Simulation summary

Ru₂Al₃ (I4/mmm, tetragonal), Mn substitutional on Al (Mn_Al) (next to 6 Al and 8 Ru), 1 out of 15 by PBEsol+DMFT => largest long-lived d-shell local moment in the paramagnetic state 3.258 μB, largest instantaneous d-shell magnetic moment 3.502 μB
MgMoFe₄ (F4̄3m, cubic), neutral Mo antisite on the Fe site (Mo_Fe), calculated in a cell of 24 atoms by PBEsol+DMFT => largest long-lived d-shell local moment in the paramagnetic state 1.071 μB, largest instantaneous d-shell magnetic moment 2.064 μB
Zr₃TiMoC₅ (Cm, monoclinic), neutral C vacancy defect (Vac_C) (site 5 of 5), calculated in a cell of 30 atoms by PBEsol+DMFT => largest long-lived d-shell local moment in the paramagnetic state 0.086 μB, largest instantaneous d-shell magnetic moment 1.722 μB
Ba₂LaRuO₆ (R3̄, rhombohedral), Pb substitutional on Ru (Pb_Ru), 1 out of 4 by PBEsol+DMFT (remark: not the ground state) => largest long-lived d-shell local moment in the paramagnetic state 2.175 μB, largest instantaneous d-shell magnetic moment 2.550 μB
MoIr₃O₈ (R3̄, rhombohedral), F substitutional on O (F_O) (next to 3 Ir), 1 out of 16 by PBEsol+DMFT => largest long-lived d-shell local moment in the paramagnetic state 0.571 μB, largest instantaneous d-shell magnetic moment 1.737 μB
CrSeI (P2₁/m, monoclinic) by PBEsol+DMFT => largest long-lived d-shell local moment in the paramagnetic state 3.293 μB, largest instantaneous d-shell magnetic moment 3.493 μB
Na₄AuCoO₅ (Cmcm, orthorhombic) by PBEsol+DMFT => largest long-lived d-shell local moment in the paramagnetic state 3.668 μB, largest instantaneous d-shell magnetic moment 3.706 μB
PdGa₄Al (I4/mcm, tetragonal), neutral Ga antisite on the Al site (Ga_Al), calculated in a cell of 24 atoms by PBEsol+DMFT => largest long-lived d-shell local moment in the paramagnetic state 0.000 μB, largest instantaneous d-shell magnetic moment 0.784 μB
FeVO₄-IV, (001) surface plane, 7.1 Å thick by PBEsol+DMFT (remark: not the ground state) => largest long-lived d-shell local moment in the paramagnetic state 4.588 μB, largest instantaneous d-shell magnetic moment 4.632 μB
Ba3FeNb2O9 (P-3m1), Hf substituting for Nb, 1 in 6 by PBEsol+DMFT => largest long-lived d-shell local moment in the paramagnetic state 4.766 μB, largest instantaneous d-shell magnetic moment 4.789 μB
ScMn2Ga4 (I4/mmm), (101) surface, 4.0 Å film by PBEsol+DMFT => largest long-lived d-shell local moment in the paramagnetic state 3.725 μB, largest instantaneous d-shell magnetic moment 3.839 μB
RbCo₂Se₂ (I4/mmm, tetragonal), (101) surface plane, 11.0 Å thick by PBEsol+DMFT => largest long-lived d-shell local moment in the paramagnetic state 1.134 μB, largest instantaneous d-shell magnetic moment 1.649 μB, quasiparticle mass renormalization 2.283